Simulation summary

At the r2SCAN level, the (010) Pd1 Y3 surface (space group Pnma, #62) shows a surface energy γ of 1.1 J m-2. At the HSE06 level, Al2 Mg1 Se4 (space group R-3m, #166) shows a calculated band-gap energy of 2.1 eV. According to PBEsol, B2 Lu1 Ru3 (space group P6/mmm, #191) has a D_calc of 10.93 g/cc, a decomposition energy ΔEd (compound minus competing phases) of 40 meV/atom and an electronic density of states at the Fermi level N(EF) of 0.57 per eV per atom. At the r2SCAN level, Ga2 Ge1 S1 (space group I-42d, #122) shows a high-frequency dielectric constant ε∞ (r2SCAN) of 11.11. According to r2SCAN, Ag2 Ge1 Mg1 O4 (space group Pc, #7) has a volume of 14 A^3/atom. At the r2SCAN+rVV10 level, the (10-11) surface of Sc2InS (space group P63/mmc) shows a work function of 3.7 eV. According to r2SCAN, VS2I2 (space group P-1) has an elongation of the Wulff shape of 1.544. At the r2SCAN level, the (10-14) Au2 Cd3 surface (space group R-3m, #166) shows a work function of 4.1 eV. According to RPBE, the (101) Ag1 Ga1 Pd4 surface (space group C2/m, #12) has a ΔE_H (RPBE) of -0.41 eV, a ΔE_ads(CO) at the RPBE level of -1.45 eV and a H adsorption energy minus CO adsorption energy (RPBE) of 1.04 eV. According to r2SCAN, the (10-1) surface of Ca2TiRuO6 (space group P21/c) has a surface energy γ of 1.4 J m-2. According to r2SCAN, the neutral Co vacancy in Co6 Ge1 Mn5 (space group P-3m1, #164) (Co-rich) has an E_form of 1.5 eV. According to HSE06, Y(CO3)2 (space group C2/c) has a calculated band-gap energy of 0.0 eV.